Relaxed structures from a DFT study of the reaction Cu(acac)2 → Cu(acac)* + acac* (dissociative adsorption) on bare Pt(111)

They can include metastable forms and reference structures, such as a clean host or a free molecule. Learned potentials proposed many of the starting structures, and made any amorphous part.

A slab (C10CuH14O4Pt64), relaxed in r2SCAN+rVV10 with the first 32 atoms held:
93
Lattice="11.1024 0 0 -5.5512 9.615 0 0 0 25" pbc="T T F"
Pt 0 1.603 6
Pt 2.776 1.603 6
Pt 5.551 1.603 6
Pt 8.327 1.603 6
Pt -1.388 4.006 6
Pt 1.388 4.006 6
Pt 4.163 4.006 6
Pt 6.939 4.006 6
Pt -2.776 6.41 6
Pt 0 6.41 6
Pt 2.776 6.41 6
Pt 5.551 6.41 6
Pt -4.163 8.814 6
Pt -1.388 8.814 6
Pt 1.388 8.814 6
Pt 4.163 8.814 6
Pt 1.388 0.801 8.266
Pt 4.163 0.801 8.266
Pt 6.939 0.801 8.266
Pt 9.715 0.801 8.266
Pt 0 3.205 8.266
Pt 2.776 3.205 8.266
Pt 5.551 3.205 8.266
Pt 8.327 3.205 8.266
Pt -1.388 5.609 8.266
Pt 1.388 5.609 8.266
Pt 4.163 5.609 8.266
Pt 6.939 5.609 8.266
Pt -2.776 8.012 8.266
Pt 0 8.012 8.266
Pt 2.776 8.012 8.266
Pt 5.551 8.012 8.266
Pt 5.567 0 10.486
Pt -1.386 2.404 10.501
Pt 1.393 2.409 10.5
Pt 4.169 2.409 10.504
Pt 6.946 2.409 10.54
Pt -0.008 4.806 10.504
Pt 2.782 4.813 10.494
Pt 5.574 4.797 10.526
Pt -4.156 7.218 10.515
Pt -1.377 7.205 10.497
Pt 1.397 7.203 10.515
Pt 4.159 7.232 10.539
Pt -2.783 9.606 10.524
Pt 2.805 9.606 10.548
Pt 5.551 9.607 10.546
Pt 8.301 4.781 10.557
Pt 5.594 6.417 12.728
Pt 0.02 1.649 12.772
Pt 2.795 1.619 12.784
Pt 5.556 1.559 12.777
Pt 8.344 1.593 12.791
Pt -1.36 4.003 12.804
Pt 1.394 4.014 12.798
Pt 4.154 3.981 12.76
Pt -2.725 6.396 12.766
Pt 0.006 6.403 12.806
Pt 2.749 6.413 12.798
Pt -4.105 8.841 12.826
Pt -1.348 8.802 12.788
Pt 1.383 8.808 12.789
Pt 6.941 3.963 13.004
Pt 4.192 8.825 12.965
Cu 4.228 5.593 14.709
O -4.204 8.786 14.96
C 4.486 8.961 15.037
C 6.794 3.742 15.142
H 9.877 0.426 15.195
H 5.629 1.135 15.382
H 7.598 3.034 15.35
H 7.612 0.25 15.511
H -1.844 4.761 15.488
C 7.124 5.111 15.613
C 5.85 8.727 15.606
C 5.499 3.235 15.674
O 6.265 5.984 15.744
C 3.386 8.196 15.668
O 4.477 3.926 15.784
H -2.321 6.433 15.899
O 3.459 6.981 15.907
C -2.56 5.378 16.037
H 1.273 8.327 15.975
C 2.163 8.946 16.086
C 5.45 1.837 16.206
H 4.467 1.641 16.628
H 6.232 1.677 16.952
H -2.48 5.137 17.104
C 5.954 8.596 17.091
H 2.277 9.202 17.147
H 5.407 7.71 17.412
H -4.105 8.513 17.386
H 5.497 9.47 17.564

A slab (C10CuH14O4Pt64), relaxed in r2SCAN+rVV10 with the first 32 atoms held:
93
Lattice="11.1024 0 0 -5.5512 9.615 0 0 0 25" pbc="T T F"
Pt 0 1.603 6
Pt 2.776 1.603 6
Pt 5.551 1.603 6
Pt 8.327 1.603 6
Pt -1.388 4.006 6
Pt 1.388 4.006 6
Pt 4.163 4.006 6
Pt 6.939 4.006 6
Pt -2.776 6.41 6
Pt 0 6.41 6
Pt 2.776 6.41 6
Pt 5.551 6.41 6
Pt -4.163 8.814 6
Pt -1.388 8.814 6
Pt 1.388 8.814 6
Pt 4.163 8.814 6
Pt 1.388 0.801 8.266
Pt 4.163 0.801 8.266
Pt 6.939 0.801 8.266
Pt 9.715 0.801 8.266
Pt 0 3.205 8.266
Pt 2.776 3.205 8.266
Pt 5.551 3.205 8.266
Pt 8.327 3.205 8.266
Pt -1.388 5.609 8.266
Pt 1.388 5.609 8.266
Pt 4.163 5.609 8.266
Pt 6.939 5.609 8.266
Pt -2.776 8.012 8.266
Pt 0 8.012 8.266
Pt 2.776 8.012 8.266
Pt 5.551 8.012 8.266
Pt 2.773 -0.001 10.495
Pt 1.384 2.405 10.5
Pt 4.165 2.408 10.521
Pt 6.943 2.412 10.536
Pt 9.711 2.408 10.505
Pt -0.007 4.812 10.496
Pt 2.798 4.804 10.523
Pt 5.553 4.791 10.53
Pt -4.16 7.208 10.496
Pt -1.392 7.201 10.505
Pt 1.379 7.213 10.496
Pt 4.159 7.24 10.54
Pt 0.006 9.614 10.489
Pt 2.792 9.607 10.549
Pt 5.534 9.608 10.544
Pt 8.292 4.794 10.562
Pt 5.527 6.397 12.729
Pt 0.015 1.639 12.784
Pt 2.769 1.587 12.781
Pt 5.551 1.555 12.772
Pt 8.325 1.611 12.788
Pt -1.369 4.019 12.788
Pt 1.361 4.016 12.786
Pt 4.119 3.989 12.828
Pt -2.741 6.421 12.805
Pt 0.007 6.419 12.803
Pt 2.745 6.43 12.765
Pt -4.127 8.826 12.771
Pt -1.373 8.813 12.793
Pt 1.382 8.816 12.797
Pt 6.932 4 12.964
Pt 4.193 8.858 13.006
Cu 6.861 7.206 14.741
C 6.631 3.832 15.034
O 4.219 3.994 14.96
C 4.306 9.063 15.144
H 6.793 2.751 15.18
H 9.052 0.155 15.348
H -0.071 2.054 15.424
H 9.07 2.946 15.48
H 1.838 8.06 15.494
C 5.267 4.059 15.605
C 3.97 7.693 15.608
C 7.728 4.597 15.672
O 4.827 6.817 15.743
C -5.507 9.566 15.692
O -4.482 8.879 15.8
O 7.644 5.808 15.925
H 2.305 6.375 15.855
H -1.26 4.485 15.968
C 2.55 7.424 16.024
C -2.143 3.854 16.072
C 0.086 1.342 16.243
H 1.06 1.528 16.689
H -0.712 1.495 16.973
H 8.853 3.577 17.128
C 5.163 4.197 17.09
H 2.473 7.632 17.098
H 4.119 4.257 17.387
H 5.688 5.1 17.402
H 5.644 3.339 17.569

A slab (C10CuH14O4Pt64, net moment 1.2 μB), relaxed in r2SCAN+rVV10 with the first 32 atoms held:
93
Lattice="11.1024 0 0 -5.5512 9.615 0 0 0 25" pbc="T T F"
Pt 0 1.603 6
Pt 2.776 1.603 6
Pt 5.551 1.603 6
Pt 8.327 1.603 6
Pt -1.388 4.006 6
Pt 1.388 4.006 6
Pt 4.163 4.006 6
Pt 6.939 4.006 6
Pt -2.776 6.41 6
Pt 0 6.41 6
Pt 2.776 6.41 6
Pt 5.551 6.41 6
Pt -4.163 8.814 6
Pt -1.388 8.814 6
Pt 1.388 8.814 6
Pt 4.163 8.814 6
Pt 1.388 0.801 8.266
Pt 4.163 0.801 8.266
Pt 6.939 0.801 8.266
Pt 9.715 0.801 8.266
Pt 0 3.205 8.266
Pt 2.776 3.205 8.266
Pt 5.551 3.205 8.266
Pt 8.327 3.205 8.266
Pt -1.388 5.609 8.266
Pt 1.388 5.609 8.266
Pt 4.163 5.609 8.266
Pt 6.939 5.609 8.266
Pt -2.776 8.012 8.266
Pt 0 8.012 8.266
Pt 2.776 8.012 8.266
Pt 5.551 8.012 8.266
Pt 0.005 0.003 10.49
Pt 2.783 0.004 10.495
Pt 5.55 0.009 10.502
Pt 8.323 0.02 10.519
Pt 1.395 2.408 10.495
Pt 4.18 2.413 10.497
Pt 9.692 2.397 10.547
Pt -0.003 4.803 10.501
Pt 2.783 4.802 10.501
Pt 8.32 4.803 10.52
Pt -1.393 7.211 10.501
Pt 1.389 7.211 10.485
Pt 4.178 7.198 10.519
Pt 6.921 7.194 10.548
Pt 6.959 2.404 10.568
Pt 5.562 4.823 10.567
Pt 4.169 8.817 12.737
Pt 0.041 1.613 12.757
Pt 2.792 1.611 12.793
Pt 5.538 1.607 12.791
Pt -1.367 4.032 12.79
Pt 1.394 4.01 12.791
Pt 4.162 3.991 12.79
Pt -2.743 6.415 12.791
Pt 0.002 6.411 12.794
Pt 2.753 6.41 12.754
Pt -4.134 8.844 12.758
Pt -1.381 8.816 12.791
Pt 1.377 8.793 12.755
Pt 6.951 4.014 12.864
Pt 8.343 1.599 12.977
Pt 5.557 6.426 12.976
C 8.485 1.305 15.134
C 5.386 6.697 15.135
H 9.025 0.361 15.186
H 4.843 7.64 15.19
H 0.051 1.422 15.335
H 2.714 6.576 15.319
H 1.475 8.674 15.321
H -4.253 8.939 15.326
C 7.117 1.19 15.633
C 9.272 2.426 15.641
Cu 6.934 4 15.604
C 4.596 5.573 15.631
C 6.75 6.811 15.642
H 0.172 3.131 15.83
H 2.592 4.868 15.817
H -0.054 9.433 15.839
O 6.4 2.17 15.922
O 8.785 3.537 15.933
O 5.081 4.46 15.921
C 3.15 5.794 15.947
O 7.466 5.83 15.931
H -2.733 8.18 15.866
C -0.385 2.205 15.96
C -3.816 8.17 15.969
C 1.029 9.445 15.956
H -0.32 1.898 17.011
H 3.082 6.103 16.998
H -4.077 8.39 17.011
H 1.275 9.229 17.002

A slab (C10CuH14O4Pt64, net moment 1.2 μB), relaxed in r2SCAN+rVV10 with the first 32 atoms held:
93
Lattice="11.1024 0 0 -5.5512 9.615 0 0 0 25" pbc="T T F"
Pt 0 1.602 6
Pt 2.776 1.602 6
Pt 5.551 1.602 6
Pt 8.327 1.602 6
Pt -1.388 4.006 6
Pt 1.388 4.006 6
Pt 4.163 4.006 6
Pt 6.939 4.006 6
Pt -2.776 6.41 6
Pt 0 6.41 6
Pt 2.776 6.41 6
Pt 5.551 6.41 6
Pt -4.163 8.814 6
Pt -1.388 8.814 6
Pt 1.388 8.814 6
Pt 4.163 8.814 6
Pt 1.388 0.801 8.266
Pt 4.163 0.801 8.266
Pt 6.939 0.801 8.266
Pt 9.715 0.801 8.266
Pt 0 3.205 8.266
Pt 2.776 3.205 8.266
Pt 5.551 3.205 8.266
Pt 8.327 3.205 8.266
Pt -1.388 5.609 8.266
Pt 1.388 5.609 8.266
Pt 4.163 5.609 8.266
Pt 6.939 5.609 8.266
Pt -2.776 8.012 8.266
Pt 0 8.012 8.266
Pt 2.776 8.012 8.266
Pt 5.551 8.012 8.266
Pt 5.551 0 10.485
Pt 1.388 2.395 10.494
Pt 4.161 2.408 10.5
Pt 6.941 2.409 10.5
Pt 9.714 2.395 10.494
Pt -2.781 4.832 10.546
Pt 0 4.803 10.49
Pt 2.781 4.832 10.546
Pt 5.551 4.816 10.519
Pt -1.407 7.206 10.519
Pt 1.407 7.206 10.519
Pt -2.784 9.612 10.502
Pt 2.784 9.612 10.501
Pt 5.551 9.595 10.496
Pt -4.154 7.194 10.568
Pt 4.154 7.194 10.568
Pt 0 6.406 12.737
Pt 0 1.585 12.792
Pt 2.777 1.598 12.79
Pt 5.551 1.602 12.793
Pt 8.325 1.598 12.791
Pt -1.377 3.967 12.756
Pt 1.377 3.967 12.756
Pt 4.175 3.977 12.789
Pt 6.927 3.978 12.789
Pt -4.176 8.825 12.791
Pt -1.376 8.836 12.755
Pt 1.376 8.835 12.755
Pt 4.174 8.825 12.791
Pt 5.551 6.398 12.863
Pt -2.764 6.399 12.975
Pt 2.763 6.399 12.976
C -2.441 6.414 15.132
C 2.44 6.408 15.133
H -1.353 6.416 15.186
H 1.351 6.408 15.187
H -1.215 4.037 15.333
H 1.213 4.034 15.341
H -1.219 8.795 15.324
H 1.207 8.78 15.335
C 3.022 5.168 15.638
C 8.082 5.173 15.64
Cu 5.551 6.412 15.6
C -3.024 7.657 15.631
C 3.02 7.652 15.632
H 2.911 0.13 15.833
H 8.182 0.125 15.816
H 2.638 3.08 15.832
H 8.468 3.086 15.846
O 4.23 5.036 15.925
O 6.875 5.039 15.929
O -4.231 7.79 15.917
O 4.227 7.787 15.919
C -2.108 4.032 15.964
C 2.113 4.024 15.963
C -2.113 8.8 15.954
C 2.108 8.795 15.953
H -1.802 4.139 17.012
H 1.818 4.123 17.015
H -1.808 8.696 17.002
H 1.818 8.701 17.007

A slab (C10CuH14O4Pt64), relaxed in r2SCAN+rVV10 with the first 32 atoms held:
93
Lattice="11.1024 0 0 -5.5512 9.615 0 0 0 25" pbc="T T F"
Pt 0 1.602 6
Pt 2.776 1.602 6
Pt 5.551 1.602 6
Pt 8.327 1.602 6
Pt -1.388 4.006 6
Pt 1.388 4.006 6
Pt 4.163 4.006 6
Pt 6.939 4.006 6
Pt -2.776 6.41 6
Pt 0 6.41 6
Pt 2.776 6.41 6
Pt 5.551 6.41 6
Pt -4.163 8.814 6
Pt -1.388 8.814 6
Pt 1.388 8.814 6
Pt 4.163 8.814 6
Pt 1.388 0.801 8.266
Pt 4.163 0.801 8.266
Pt 6.939 0.801 8.266
Pt 9.715 0.801 8.266
Pt 0 3.205 8.266
Pt 2.776 3.205 8.266
Pt 5.551 3.205 8.266
Pt 8.327 3.205 8.266
Pt -1.388 5.609 8.266
Pt 1.388 5.609 8.266
Pt 4.163 5.609 8.266
Pt 6.939 5.609 8.266
Pt -2.776 8.012 8.266
Pt 0 8.012 8.266
Pt 2.776 8.012 8.266
Pt 5.551 8.012 8.266
Pt 5.545 0.011 10.544
Pt 1.387 2.403 10.501
Pt 4.183 2.383 10.549
Pt 6.926 2.396 10.528
Pt 9.708 2.412 10.494
Pt -2.769 4.845 10.545
Pt 0 4.818 10.499
Pt 2.771 4.803 10.497
Pt 5.55 4.808 10.5
Pt 1.372 7.216 10.498
Pt 4.166 7.212 10.504
Pt -2.779 9.611 10.508
Pt 2.77 9.608 10.498
Pt 5.55 9.611 10.502
Pt -4.146 7.201 10.555
Pt -1.413 7.208 10.555
Pt 6.98 4.008 12.739
Pt -0.004 1.6 12.797
Pt 2.741 1.604 12.785
Pt 8.351 1.591 12.765
Pt -1.377 3.997 12.774
Pt 1.364 4.009 12.786
Pt 4.11 4.016 12.761
Pt -0.008 6.421 12.792
Pt 2.749 6.418 12.788
Pt 5.51 6.43 12.782
Pt -4.188 8.834 12.79
Pt -1.397 8.816 12.794
Pt 1.389 8.8 12.79
Pt 4.148 8.822 12.796
Pt 5.548 1.604 12.972
Pt -2.805 6.428 13.092
Cu 5.542 4.727 14.725
C 5.691 1.58 15.101
H -1.235 4.211 15.141
C -2.869 6.73 15.171
H -2.212 7.612 15.246
H 5.678 0.515 15.334
H -0.276 5.67 15.331
C 6.974 2.205 15.533
H -4.265 9.215 15.503
H 8.047 0.331 15.552
H 3.361 0.443 15.6
O 7.144 3.425 15.555
C 4.488 2.249 15.658
C 6.873 7.108 15.721
O 4.362 3.475 15.769
C -0.995 5.023 15.848
O 5.928 6.324 15.782
H 9.007 1.767 16.029
C 8.03 1.288 16.079
C 3.416 1.356 16.193
H 2.456 1.868 16.198
C -2.253 5.752 16.175
C -4.412 8.471 16.297
H 5.69 8.573 16.711
H -0.563 4.6 16.754
H 7.79 1.092 17.131
H -3.655 8.648 17.066
H 3.678 1.08 17.221
O -2.755 5.689 17.28
